| compound | symmetry | method | result |
|---|---|---|---|
| MgCs2H4 | I4/mmm | r²SCAN | electronic permittivity by r2SCAN 3.45 |
| ZnNi5P | P4/mmm | r²SCAN | net magnetic moment 0.0 μB per atom |
| Cu2Ag2O3 | I4_1/amd | r²SCAN+rVV10 | spin polarisation of a current along its best direction 0.0 %; largest altermagnetic splitting 0.00 eV; mean altermagnetic splitting 0.000 eV; lead of the best altermagnetic order over the best other -17.2 meV per magnetic atom |
| Gd4N2S3 | C2/m | r²SCAN | net magnetic moment 0.0 μB per atom |
| TiRaO3 | P6_3/mmc | r²SCAN | formation energy -3.2 eV per atom |
| SrNiTi2O6 | R3 | r²SCAN+U | formation energy -2.9 eV per atom |
| Sn2Li5 | R-3m | derived from the RPA on formation and cohesion (on PBEsol's orbitals) | formation energy per Li atom by the RPA -0.62 eV |
| InAlTe2 | I4/mcm | HSEsol | computed least direct gap 0.13 eV; computed band gap with spin-orbit coupling 0.06 eV; density 5.62 g/cm³; energy above competing phases -8 meV/atom |
| CuCN2 | Cmcm | r²SCAN+rVV10 | density 4.07 g/cm³; cohesive energy 5.08 eV/atom |
| V2Nb2BaO11 | R-3m | r²SCAN | density 3.96 g/cm³; energy above competing phases -17 meV/atom; cohesive energy 6.35 eV/atom |
| LiY2PS2 | P-3m1 | r²SCAN+rVV10 | volume 21 Å³ per atom |
| Li4Ti3O8 | F222 | r²SCAN | density 3.54 g/cm³; energy above competing phases 45 meV/atom; cohesive energy 5.79 eV/atom |
| NaGeN | P6_3mc | r²SCAN+rVV10 | formation energy -0.3 eV per atom |
| MnBi2O6 | P-31m | r²SCAN+rVV10 | net magnetic moment 0.0 μB per atom |
| LiAl(CO3)2 | C2/c | HSE | net magnetic moment 0.0 μB per atom |
| FeCa2N2 | C2/m | r²SCAN | computed least direct gap 0.90 eV |